Computed values

We ran PBEsol on AgLiNbO6Ta (space group R3, No. 146) and found that its VRH shear modulus G is 53.71 GPa, its polycrystalline Young's modulus (Hill) is 140.2 GPa, its elastic stiffness constant C11 is 195.8 GPa, its elastic stiffness constant C12 is 73.41 GPa, its elastic stiffness constant C13 is 80.68 GPa and its elastic stiffness constant C33 is 217.8 GPa. We ran PBE on CdCl8Li5Na (space group Immm, No. 71) (remark: doubtful) and found that its hole effective mass (harmonic mean over directions) is 1.778 m_0. When AlAs3GaIn (space group Cm, No. 8) is calculated with HSE06@PBE, the calculated band gap is 1.03 eV. We ran MACE-MPA-0 (machine-learned potential) on HfO8SiSn2 (space group P-1, No. 2) and found that its VRH shear modulus G is 110.1 GPa, its polycrystalline Young's modulus (Hill) is 285.2 GPa, its Γ-point frequency of the computational cell's topmost phonon branch is 733.9 cm-1, its Poisson's ratio (Voigt–Reuss–Hill average) is 0.295, its isotropic aggregate V_P is 7.058 km s⁻¹ and its v_t (polycrystal) is 3.808 km s⁻¹. We ran PBE+D3(BJ) on a sheet of α-HgI2 (space group P42/nmc) (1 layer) and found that its cleaving energy is 0.23 J m-2. We ran PBE+D3(BJ) on CdCl2Cs2F2 (space group I4/mmm, No. 139) and found that its elastic-constant Debye temperature T_D is 165.4 K. We ran PBEsol+D3(BJ) on a 2D form of LiOH (lithium hydroxide) (space group P4/nmm, No. 129) (2 layers) and found that its cleaving energy is 0.57 J m-2. We ran SCAN on Sn_Al (4-fold site) in Al2NP (space group P3m1, No. 156) (under +1% of biaxial strain in the (0001) plane (on the ordered crystal's own axes), 1 in 18) and found that its calculated occupied-unoccupied gap is 0.000 eV.